Within r2SCAN+rVV10, a Mo atom (in ClMoO2; bonded to 2 O and Cl, and to 3 O of the surface) of the adsorbed product of the step MoO2Cl2 → MoO2Cl* + Cl* on bare r-TiO2(110) (rutile phase) (coverage 0.87 per nm²) (remark: the product may have lower forms) is found to have a minimum Mo–O bond length of 1.67 Å, a longest Mo–O bond length of 1.82 Å, an interatomic distance between bonded Mo and Cl atoms of 2.43 Å, a shortest adsorbate–surface Mo–O distance of 1.90 Å, a Mo-O bond length to surface (max) of 2.36 Å and a height relative to the topmost heavy atom of the surface before adsorption of 0.9 Å.

A Mo atom (bonded to 2 O and 2 Cl, and to Ru of the surface) of intact adsorbed MoO2Cl2 on bare Ru(0001) (coverage 0.99 per nm²) was studied in r2SCAN+rVV10 (remark: partly dissociated, with a bond stretched by over 18%; at best metastable, as a reacted form is lower), where its minimum Mo–O bond length equals 1.78 Å, its longest Mo–O bond length equals 1.79 Å, its minimum Mo–Cl bond length equals 2.68 Å, its longest Mo–Cl bond length equals 2.70 Å, its length of the Mo-Ru bond to the substrate equals 2.44 Å and its height relative to the topmost heavy atom of the surface before adsorption equals 2.0 Å.